Simulation summary

With r²SCAN, we obtain for Pb substituting for Sn (site 2 of 3) in Sn3Ge3Se5Te (P3m1) (1 in 9) a cell length a of 4.111 Å, a c lattice constant of 22.03 Å, an average distance from the dopant site to its 6 nearest neighbors of 3.183 Å and a volume change per atom of 0.523 %.

With r²SCAN, we obtain for Al2 Ga2 In1 N5 (I4mm) a cell length a of 3.023 Å and a c lattice constant of 21.34 Å.

With r²SCAN, we obtain for Ag4 Ca1 P2 (P42/mnm) a cell length a of 7.921 Å, a c lattice constant of 4.165 Å, a mass density of 6.780 g/cm³, an average nearest-neighbour interatomic distance of 2.628 Å and a minimum nearest-neighbour distance of 2.539 Å.

With r²SCAN, we obtain for Ba2 La1 Pd4 Sn3 (C222) a cell length a of 6.806 Å, a length of lattice vector b of 6.823 Å and a c lattice constant of 11.13 Å.